Calculated properties

| formula | space group | system | functional | remark | result |
|---|---|---|---|---|---|
| CSi2N4 | P21/m | +1% uniaxial strain along [010] | GFN1-xTB (tight binding) | - | energy difference ΔE with respect to the unstrained lattice 1.069 meV/atom; uniaxial normal stress (compression negative) 3.647 GPa |
| tantalum oxide (Ta2O5) | Pmmn | +1.5% biaxial strain in the (100) plane | SevenNet-0+D3(BJ) (machine-learned potential) | doubtful | energy difference ΔE with respect to the unstrained lattice 6.345 meV/atom; average in-plane normal stress (+ tensile, − compressive) 4.497 GPa |
| tungsten tin oxide (WSn3O8) | Pmmm | +0.5% biaxial strain in the (100) plane | PBEsol | - | energy difference ΔE with respect to the unstrained lattice 0.302 meV/atom; average in-plane normal stress (+ tensile, − compressive) 1.131 GPa |
| Fe7Ni | P4/mmm | +1.5% shear strain between [110] and [001] | EAM (force field) | - | energy difference ΔE with respect to the unstrained lattice 1.127 meV/atom; shearing stress 2.075 GPa |
| lanthanum yttrium aluminum oxide (LaYAl2O6) | I-42m | +1.6% biaxial strain in the (001) plane | PET-OMat-S (machine-learned potential) | - | energy difference ΔE with respect to the unstrained lattice 5.095 meV/atom; average in-plane normal stress (+ tensile, − compressive) 4.612 GPa |
| strontium bismuth tantalum oxide (Sr2BiTaO6) | Amm2 | +3% shear strain between [001] and [100] | PBEsol | - | energy difference ΔE with respect to the unstrained lattice 0.344 meV/atom; shearing stress 0.239 GPa |
| GeSi3 | Pmn2_1 | +1.5% biaxial strain in the (001) plane | r2SCAN | - | energy difference ΔE with respect to the unstrained lattice 4.808 meV/atom; average in-plane normal stress (+ tensile, − compressive) 2.494 GPa |
| zirconium tungsten molybdenum nitride (Zr2WMo3N6) | P3m1 | +2% biaxial strain in the (11-20) plane | PET-OMat-S (machine-learned potential) | - | energy difference ΔE with respect to the unstrained lattice 16.90 meV/atom; average in-plane normal stress (+ tensile, − compressive) 12.27 GPa |